Task: estimate the HSE06 ΔSCF on r²SCAN geometries result for a Zn atom (with a share of the trapped electrons; neighbours O at 1.96, 2.03 and 2.26 Å; nearest metal Zn at 2.76 Å; 1.49 Å from the defect) at an O vacancy (charge 0; the missing O was bonded to 2 In and 2 Zn; nearest metals Zn at 1.5 Å, Zn at 1.9 Å, In at 1.9 Å, In at 2.4 Å and Ga at 3.5 Å) in amorphous InGaZnO4 (cooled at 270 K/ps) (remark: not checked against measurements; a learned potential made the glass).
Answer: Zn 2p binding energy relative to the average for zinc in the defect-free film 0.18 eV